HfZn2Se4 (space group #82) by r²SCAN, static, by perturbation theory -> max. static d_eff (all polarizations parallel) 42.90 pm/V, static powder d_eff 31.40 pm/V
Be2LaB3O8 (space group #1) by r²SCAN, static, by perturbation theory -> max. static d_eff (all polarizations parallel) 3.62 pm/V, static powder d_eff 2.02 pm/V
CsZnVO4·H2O (space group #1) by r²SCAN, static, by perturbation theory -> max. static d_eff (all polarizations parallel) 5.94 pm/V, static powder d_eff 3.94 pm/V
SbBO6Te (space group #4) by r²SCAN, static, by perturbation theory -> max. static d_eff (all polarizations parallel) 8.81 pm/V, static powder d_eff 5.71 pm/V
C4H11NBr2 (space group #62) by the static χ⁽²⁾, static, by perturbation theory -> max. static d_eff (all polarizations parallel) 0.00 pm/V, static powder d_eff 0.00 pm/V
Ti2AlCs2BO8 (space group #122) by r²SCAN, static, by perturbation theory -> max. static d_eff (all polarizations parallel) 4.95 pm/V, static powder d_eff 3.62 pm/V
GaPSe2S2 (space group #5) by r²SCAN, static, by perturbation theory -> max. static d_eff (all polarizations parallel) 38.77 pm/V, static powder d_eff 28.00 pm/V